DFT results

- calcium manganese oxide CaMnO2 [P42/mmc]: r2SCAN+U magnetization M 0.00 μ_B/atom
- lithium cobalt tin oxide Li2CoSnO4 [P2/c]: r2SCAN+U magnetization M 0.00 μ_B/atom